DFT results

Compound & Space group & Method & Remark & Formation energy from the elements [eV/atom] \\
\hline
WTiO4 & I41md, tetragonal & DFT-PBEsol & - & -2.50 \\
Ta4C2SeS3 & Pm, monoclinic & OFR2 & doubtful: it includes the strain energy of another functional's geometry & -1.02 \\
Cd3Zn2Se5 & Cm & GAM & - & -0.53 \\
Sr2CoVO6 & Fm-3m & DFT-HSE06 & doubtful: it includes the strain energy of another functional's geometry & -2.45 \\